Simulation summary

| Compound | Space group | Theory | Result | experiment |
|---|---|---|---|---|
| orthorhombic COs2SiTh | Cmcm | r²SCAN | formation energy per atom -0.6 eV/atom | - |
| hexagonal BaRbSb | P6_3/mmc | HSE06 | calculated smallest valence-to-conduction band separation at the same k-point 1.14 eV | - |
| hexagonal Be3KNa2Sb3 | P-62m | HSEsol | V/N 25 Å^3/atom | - |
| Ni3S2 | Cmcm | r²SCAN | formation energy per atom -0.3 eV/atom | Ni3S2 (hexagonal, R32): formation enthalpy -216.3 kJ/mol, or -0.4484 eV/atom (298 K) |
| hexagonal RhSbTb | P6_3mc | r²SCAN | formation energy per atom -1.1 eV/atom | - |
| vacancy-ordered double perovskite Cs2ZrBr6 | Fm-3m | rev-vdW-DF2 | energy of decomposition with release of solid Br 2.02 eV per Br atom | - |
| tetragonal B2FeRh5Sc2 | P4/mbm | r²SCAN | maximum local moment m_max 3.47 μ_B; volume magnetization μ0M 0.42 T; Fermi-level spin polarization magnitude 8 %; energy of the lowest non-ferromagnetic order relative to the ferromagnetic state 47 meV per magnetic atom | saturation moment per atom 0.33 μB (ordered Ti3Co5B2 type, maximum measured value) |
| CuCrO(PO4) | C2/c | r²SCAN+U | density 4.47 g/cm³; energy relative to the most stable decomposition products 0 meV atom⁻¹ | - |
| Ba4Fe4O9F2 | C2 | PBE, unrelaxed | mean altermagnetic splitting ⟨ΔE⟩ (GGA-PBE) 0.062 eV; maximal altermagnetic spin-splitting energy at the GGA-PBE level 0.30 eV; max. site magmom (PBE) 3.39 μ_B | - |
| tetragonal GeTa8Te | P4/nmm | PBE | formation energy per atom -0.1 eV/atom | - |
| cubic AlF6In2Na | Fm-3m | PBEsol | magnetic moment per atom 0.0 Bohr magnetons per atom | - |
| monoclinic Fe2O7P2 | C2/m | r²SCAN+U | magnetic moment per atom 0.0 Bohr magnetons per atom | - |
| tetragonal Al5CoRu4 | P4/mmm | r²SCAN | density 7.69 g/cm³; energy relative to the most stable decomposition products 15 meV atom⁻¹; cohesive energy per atom 5.46 eV/atom; Fermi-level density of states 0.68 per eV per atom | - |
| triclinic FeKO6Si2 | P1 | HSE06 | HSE06 band gap 4.81 eV | - |
| orthorhombic BCs3P2 | Immm | HSE06 | calculated energy gap 2.3 eV | - |
| tetragonal MnRbSe2 | I-4m2 | r²SCAN+rVV10 | density 4.48 g/cm³; energy relative to the most stable decomposition products 130 meV atom⁻¹; cohesive energy per atom 3.40 eV/atom; Fermi-level density of states 0.42 per eV per atom | - |